First-principles data

According to DFT-PBEsol, an Au5Co(110) slab [P4/mmm, #123] (8.1 Å slab) has an E_surf of 1.33 J m-2.
According to DFT-PBEsol, a neutral zinc vacancy defect (VZn) (site 3 of 3) in InZn12 [C2/m, #12] (26-atom supercell, In-rich conditions) has an energy of formation of 0.30 eV.
At the PET-MAD-S 1.6 (machine-learned potential) level, Mo4W4Nb5Ta [Amm2, #38] shows a VRH shear modulus G of 73.93 GPa, a polycrystalline Young's modulus (Hill) of 192.9 GPa, a maximum phonon frequency at Γ (simulation cell) of 229.8 cm⁻¹, a mixing enthalpy with respect to Fmmm Ta3W2Mo2 and Fmmm Nb3W2Mo2 of 0.037 meV/atom, a Poisson's ratio (Hill) of 0.304 and a longitudinal sound speed in the polycrystalline material of 4.588 km s⁻¹.
According to DFT-r2SCAN, Fe4MnSi7 [C2/m] (far pair) has a closest separation of the Mn atom pair of 3.152 Å.
At the HISS level, a Zn2Au2MgBa(10-10) slab [P-3m1, #164] (3.9 Å slab) (remark: doubtful) shows a WF of 4.01 eV.
At the PET-MAD-S 1.6 (machine-learned potential) level, Lu2SeS [P4/mmm, #123] shows a VRH shear modulus G of 43.16 GPa, a polycrystalline Young's modulus (Hill) of 112.4 GPa, a mixing enthalpy with respect to Fm-3m LuS and Fm-3m LuSe of 31.95 meV/atom and a Poisson's ratio (Hill) of 0.302.
According to DFT-r2SCAN, an InPd2(010) slab [Pnma, #62] (10.4 Å slab) has a ⟨dNN⟩ of 2.710 Å, a distance between the top and bottom atomic planes of the slab of 8.684 Å and a min. internuclear distance of 2.684 Å.
At the DFT-HSE06 level, the (11-20) surface of RaPbTeO6 [P312] (11.0 Å film) shows a calculated VBM–CBM gap of 3.19 eV.